Computed values

Hf₂GaN (P6₃/mmc) / r²SCAN+SOC (remark: doubtful: it includes the strain energy of another functional's geometry) / ΔEf: -1.22 eV/atom
Ti₆Cu₄InPb₅ (Amm2) / PET-OMat-S (machine-learned potential) / ΔEf: 0.05 eV/atom
PtPd₃P (C2/m) / vdW-DF (remark: doubtful: it includes the strain energy of another functional's geometry) / ΔEf: -0.24 eV/atom
ZrZn₂Sb (I4̄m2) / DFT-PBEsol / ΔEf: -0.36 eV/atom
layered perovskite Sr₂RuO₄ (I4/mmm) / DFT-PBEsol / ΔEf: -2.20 eV/atom
Ta₂WMoO₁₁ (R3m), ultrathin sheet, layer count 1 / optB88-vdW / ΔEf: -2.61 eV/atom
Pb₆SnSe₂Te₅ (I4mm) / PET-OMat-S (machine-learned potential) / ΔEf: -0.42 eV/atom
Hf₂Ti₄SiGeO₁₆ (Immm) / LAK (remark: doubtful: it includes the strain energy of another functional's geometry) / ΔEf: -3.23 eV/atom
Ga₃Al₂As₂Sb₃ (I4̄m2) / DFT-HSE06 / ΔEf: -0.34 eV/atom
Cs₂I₃BrF₂ (I4mm) / DFT-PBEsol / ΔEf: -1.52 eV/atom
Ni₆In₂Sn₃Sb (Pmm2) / vdW-DF2 / ΔEf: -0.04 eV/atom
K4In4AsP3 (P1) / DFT-r2SCAN / ΔEf: -0.54 eV/atom
Na₃Sr₃AsPSb (P6̄) / DFT-HSE06 / ΔEf: -0.92 eV/atom
Ga₄AlBN₄Sb₂ (Cm) / optB88-vdW / ΔEf: -0.15 eV/atom
Ir3Cu4Al3 (P2/m) / DFT-r2SCAN / ΔEf: -0.28 eV/atom
RbCrSe₂ (R3̄m) / DFT-r2SCAN / ΔEf: -1.09 eV/atom
PdPtGe (I4̄m2) / DFT (LDA) (remark: doubtful: it includes the strain energy of another functional's geometry) / ΔEf: -0.35 eV/atom
La₃FeAu (C2/m) / DFT-PBEsol / ΔEf: -0.26 eV/atom
KLiMgO₂ (C2/m) / DFT-PBEsol / ΔEf: -1.97 eV/atom
ReCoSi (P6̄2m) / SCAN+rVV10 (remark: doubtful: it includes the strain energy of another functional's geometry) / ΔEf: -0.28 eV/atom
Sc5SiS4 (I4/m) / AM05 (remark: doubtful: it includes the strain energy of another functional's geometry) / ΔEf: -1.67 eV/atom
La₈Co₃Pd (R3̄m) / SOGGA / ΔEf: -0.11 eV/atom
LaCoPdP₂ (P4/nmm) / TM (remark: doubtful: it includes the strain energy of another functional's geometry) / ΔEf: -1.09 eV/atom
BaCa₅As₆ (Amm2) / PET-OMat-S (machine-learned potential) / ΔEf: -1.03 eV/atom
VCu₄Ru₄ (I4/mmm) / MACE-MPA-0 (machine-learned potential) / ΔEf: 0.18 eV/atom
ScPdGa (Pnma) / DFT-HSE06 (remark: doubtful: it includes the strain energy of another functional's geometry) / ΔEf: -1.00 eV/atom
HfTa₂WC₄ (P2/m) / DFT-HSE06 / ΔEf: -0.60 eV/atom
Ni₂CuIn (I4/mmm) / MS1 (remark: doubtful: it includes the strain energy of another functional's geometry) / ΔEf: -0.05 eV/atom
Sc4Pb3Ge5 (Cm) / DFT-PBEsol / ΔEf: -0.42 eV/atom
AlBiSe (P2₁/m), ultrathin sheet, layer count 1 / r²SCAN+D3(BJ) / ΔEf: -0.42 eV/atom
Mg₄As₃P₅ (P1) / DFT-HSE06 / ΔEf: -0.41 eV/atom
ZrNb₄Mn₅ (P4/mmm) / DFT-r2SCAN (remark: doubtful: it includes the strain energy of another functional's geometry) / ΔEf: 0.03 eV/atom